rev-vdW-DF2 predicts that an ordered monolayer of the amine C10H6F17N (R-NH2 → RNH2*, R = 1H,1H,2H,2H-perfluorodecyl) on pristine Ag(111) (1-molecule cell, 2.32 molecules/nm²) (remark: this kind of calculation missed its lab check) has a monolayer thickness d between the uppermost atoms of the uncoated substrate and of the molecules, neglecting H of 10.6 Å.

rev-vdW-DF2 gives RuCl2(CO)3 on Zn-precovered Ru(0001) (15.7 Zn/nm²) (slab cell with a surface area of 1.59 nm²) (remark: it may split as it lands) a net QTAIM charge on the adsorbate of -0.77 e, an adsorption-induced work function change of 0.11 eV and an ω_max of the adsorbate (harmonic) of 2047 cm⁻¹.

HSE06 on r²SCAN geometries gives an O atom (bonded to 2 In and 1 Ga; 3.09 Å from the defect) at interstitial H (charge -1; as H on metal; nearest metals In at 1.8 Å, In at 2.0 Å, In at 3.0 Å, In at 3.4 Å and Ga at 3.5 Å) in amorphous In-Ga oxide (In:Ga = 2:1) (remark: such values missed their lab check; a learned potential made the glass; usually not the lowest form at this charge; includes a lasting rearrangement of the glass) an oxygen-17 quadrupolar coupling C_Q of 5.51 MHz.

DFT-r2SCAN predicts that In_Zn at the Se core of the 30° Shockley partial dislocation in ZnSe (zinc selenide) in F-43m (1/6⟨112⟩ Burgers vector, ⟨110⟩ line direction, (111) glide plane, lowest-energy core among those tried, defects 16.0 Å apart along the line) (remark: this method missed its lab check in Si; includes the potential of a charged line, which depends on the cell) has an Eb to the dislocation (q = +1, Eb > 0 attractive) of 0.86 eV.

r²SCAN ΔSCF on r²SCAN+rVV10 geometries predicts that an N atom (in C4H10N; bonded to 2 C, and to Si of the surface) of reacted SiH2(NEt2)2 (split into C4H12NSi (on Si) and C4H10N (on Si)) on clean Si(100)-p(2×2) with buckled dimers (coverage 0.42 × 10¹⁴ cm⁻²) (remark: not checked against measurements; other products may be lower) has a N 1s CLS vs. N bonded to 2 C and Si in gaseous SiH2[N(C2H5)2]2 of -0.68 eV, an initial-state part of the N 1s shift (relative to N bonded to 2 C and Si in gaseous SiH2(NEt2)2) of 1.21 eV and a final-state (screening) part of the N 1s shift (relative to N bonded to 2 C and Si in gaseous SiH2(NEt2)2) of -1.89 eV.

r²SCAN+rVV10 gives an I atom (bonded to Ge of the surface) of reacted SiH2I2 (split into ClH2ISi (with Cl from the slab, with no bond to the surface) and I (on Ge)) on Si0.5Ge0.5(100)(2×1) surface with one chlorine atom bonded to each end of every dimer (coverage 0.82 × 10¹⁴ cm⁻²) (remark: one random arrangement of the alloy; other products may be lower) an interatomic distance of the I-Ge bond (adsorbate to substrate) of 2.52 Å and a perpendicular height above the outermost heavy atom of the adsorbate-free substrate of 0.3 Å.

r²SCAN+rVV10 gives HCOOH adsorbed on bare wurtzite ZnO(10-10) (coverage 0.75 per nm², intact) (remark: at best metastable, as a reacted form is lower in r2SCAN+rVV10) an E_slab+ads − E_slab − E_ads,free of -1.12 eV.

r²SCAN molecular dynamics gives the recoil ejection of HfF from the surface of a-HfO2 carrying 6.7 OH nm⁻², 5.0 nm⁻² of which were then replaced by F (HfF (bridging ligands included) given a 26.71 eV kick normal to and out of the surface, 5 Hf-O and 1 F-Hf bonds to the surface, Hf lying 4.36 Å below the top atom, 1.19 nm² lateral cell, 0 K, one MD run, desorbing fragment = kicked atoms with retained ligands, minus any fragments that broke loose) (remark: may be off, as the trajectory didn't conserve energy well; a learned potential made the glass) a peak retarding force on the leaving fragment of 10.83 eV/Å and a vertical rise of the escaping fragment at the force maximum of 7.32 Å.

HSE06 on r²SCAN geometries predicts that an H that isn't a hydroxyl's at an O vacancy holding one H (charge 0; with one electron trapped on metals) in a-InGaZnO (In:Ga:Zn = 1:2:1) (remark: not checked against measurements; a learned potential made the glass; such forms are almost never the stable ones; some sites may ionize in a larger cell; some sites have a separate and much higher structure than the next lower charge's) has a mean ¹H Fermi contact hyperfine coupling across 21 sites of 43 MHz, a min a_iso(¹H) over 21 sites of -3.0 MHz, a maximum ¹H Fermi contact term among 21 sites of 134 MHz, a SD (1σ) of ¹H a_iso over 21 sites of 42 MHz and an isotropic ¹H hfcc, average of the 5 sites where it's bound to 1 Ga of 19 MHz.

DFT-r2SCAN predicts that an O atom (bonded to 1 In and 3 Zn; 3.96 Å from the defect) at interstitial H (charge +1; as a hydroxyl; nearest metals Zn at 2.3 Å, Zn at 2.4 Å, In at 2.5 Å, In at 2.7 Å and Zn at 2.9 Å) in amorphous indium zinc oxide with an atomic In:Zn ratio of 1:5 (remark: not checked against measurements; a learned potential made the glass; without the cell's charged background, about 0.2 eV higher per unit of positive charge; with the core hole its sign may differ) has an initial-state O 1s core-level binding energy shift relative to the O average in the defect-free film of 0.17 eV and an initial-state ΔBE(O 1s) vs. the same atom without the defect of 0.15 eV.

DD-PBE0 on HSE06 geometries predicts that Ru_Si in 4H-silicon carbide (4H polytype, charge -1, spin 1/2, on the hexagonal site of Si, about Cs symmetry, nucleus: Si with 4 C at 1.86 to 1.90 Å, 3.09 Å from the atom with the most spin) has a spin density integrated over the atom's Voronoi cell of 0.034 electrons.

HSE06 on r²SCAN geometries gives an O atom (bonded to 2 Ga and 1 Zn; 3.34 Å from the defect) at interstitial H (charge -1; as H on metal; nearest metals Ga at 1.6 Å, Zn at 2.0 Å, Ga at 3.1 Å, Zn at 3.1 Å and Zn at 3.2 Å) in amorphous gallium zinc oxide with an atomic Ga:Zn ratio of 5:1 (remark: such values missed their lab check; a learned potential made the glass; usually not the lowest form at this charge; includes a lasting rearrangement of the glass) an oxygen-17 quadrupolar coupling C_Q of 5.06 MHz.

HSE06 ΔSCF on r²SCAN geometries predicts that an In atom (neighbours O at 2.02, 2.08, 2.13, 2.14 and 2.27 Å; nearest metal Zn at 3.02 Å; 1.92 Å from the defect) at an O vacancy (charge +2; the missing O was bonded to 3 In; nearest metals In at 1.9 Å, In at 2.1 Å, In at 3.0 Å, In at 3.6 Å and In at 3.7 Å) in amorphous indium zinc oxide with an atomic In:Zn ratio of 5:1 (remark: not checked against measurements; a learned potential made the glass; includes a lasting rearrangement of the glass; without the cell's charged background, about 0.2 eV higher per unit of positive charge) has a XPS chemical shift ΔEb of the In 3d level relative to its mean in the defect-free film of -0.10 eV.

DFT-r2SCAN gives Ag_i in argutite (germanium dioxide) (lowest-energy state along the hop path) (remark: the supercell may bias an open shell's anisotropy; not checked against measurements) a minimum principal component of the elastic dipole tensor, charge state +2, Fermi level at the valence band maximum (positive for expansion) of 17.8 eV, an intermediate principal value of the elastic dipole tensor (positive = expansive) for charge state +2, Fermi level at the VBM of 33.3 eV and an elastic dipole tensor, max. principal value (q = +2, EF at VBM, > 0 for expansion) of 45.7 eV.

DFT-HSE06 gives a Si dangling-bond center (•Si≡N3) with its Si replaced by As near the interface between SiO2 and the underlying Si3N4 (in the amorphous Si3N4, 6.8 Å away from interface 1) (remark: one site in one model; not checked against measurements) a passivation reaction energy (negative if exothermic) exchanging atoms with grey As and Si (Fermi level at mid-gap of amorphous Si3N4) of 2.77 eV.

transition-state theory with Eckart tunneling on ωB97M-V//ωB97X-D3(BJ) gives GeH4 + TiCl4 → GeH3Cl + TiHCl3 (gas-phase ligand exchange) (remark: not checked against measurements) a log₁₀ reaction probability per collision (100 °C, high-pressure limit) of -23.5, a log₁₀ reaction probability per collision (200 °C, high-pressure limit) of -19.2, a log₁₀ reaction probability per collision (300 °C, high-pressure limit) of -16.4 and a log₁₀ reaction probability per collision (400 °C, high-pressure limit) of -14.5.

rev-vdW-DF2 predicts that a single Pb adatom on monolayer MoSe2 (remark: the same calculation in r2SCAN+rVV10 missed its lab check on metal adatoms) has a ΔE_ads from the free atom (negative = exothermic) of -1.080 eV.

r²SCAN+rVV10 predicts that Y/W co-substituted Pca2₁ HfO2 (Y on 12.5% of cation sites, W on 6.25% of cation sites) (zero stress, single Hf26Y4W2O64 SQS, homogeneous polarization switching via the tetragonal phase) has a mean displacement of the anion sublattice relative to the cation sublattice of 0.541 Å and a path-averaged dynamical charge of the anion of -1.94 e.

PBEsol ΔSCF on r²SCAN+rVV10 geometries gives a C atom (bonded to 3 H and C; one of 4 alike) of intact adsorbed Zr(NEtMe)4 on pristine Ir(111) (coverage 0.63 × 10¹⁴ cm⁻²) (remark: its lab check passed, but had no case like this; a charge-transfer final state, so the main line may lie higher) a C 1s BE (vs. EF, one-point calibration to experiment) of 284.59 eV.

r²SCAN+rVV10 predicts that the band of the rock of CH3 bonded to Si (mixed with the antisymmetric Si-C stretch of CH3 bonded to Si; the 2nd highest in wavenumber of 3 such; one mode per cell) at the reacting site after the step SiMe3(NMe2) → SiMe3* + NMe2* on clean GaN(10-10) (1.0 nm² per periodic cell) (remark: the product may have lower forms) has a relative weight of the specified vibration in the band of 64 %.

RPBE//rev-vdW-DF2 gives the reaction H2* → 2 H* on Al-terminated θ-CuAl2(001) precovered with 21.9 H per nm² (1.46 nm² cell) (remark: the surface itself rearranges; the layer rearranges into a higher form than its reference, and a lower one may exist) a reverse reaction barrier with respect to separately adsorbed products of 0.69 eV, a transition-state energy relative to the gas-phase reactant of 1.64 eV and a coverage-induced shift of the transition-state energy from its clean-surface value, both relative to the gas phase of 0.89 eV.

binary-encounter-Bethe (BEB) theory on G0W0 levels//ωB97X-D3(BJ) predicts that gaseous WCl5(NEtMe) (name: pentachloro(ethylmethylamido)tungsten) (remark: not checked against measurements) has a peak total electron-impact ionisation cross-section of 33.7 Å² and an electron kinetic energy at the ionisation cross-section peak (E_peak) of 70 eV.

harmonic transition-state theory on rev-vdW-DF2 gives AlHBr(ads) → AlBr(ads) + H(ads) on Al-terminated D023-ZrAl3(110) (remark: this method missed its lab check on barriers) a log10(k1/s⁻¹), forward step, T = 200 °C of 10.9, a log10(k1/s⁻¹), forward step, T = 300 °C of 11.4, a log10(k1/s⁻¹), forward step, T = 400 °C of 11.7 and a 300 °C reverse rate constant per site at unit coverages, log10(k/s⁻¹) of 11.9.

r²SCAN+rVV10 gives an F atom (bonded to 2 Mg of the surface) of reacted XeF2 (split into Xe (with no bond to the surface) and 2 × F (on Mg)) on clean MgO(100) surface (coverage 0.71 × 10¹⁴ cm⁻²) (remark: other products may be lower) a shortest adsorbate–surface F–Mg distance of 1.96 Å, a longest adsorbate–surface F–Mg bond of 2.05 Å and a perpendicular height above the outermost heavy atom of the adsorbate-free substrate of 2.0 Å.